Calculated properties

crystal; system; method; remark; energy to split into adsorbed clusters of 3 and 3 atoms [eV]
a 6-atom Sn cluster on α-cristobalite SiO2(101) with 2.4 OSiMe3 and 2.4 OH per nm²; lowest form found, unreacted with the surface; PBEsol; "the same calculation in r2SCAN+rVV10 missed its lab check; may include a change of the surface itself"; 4.98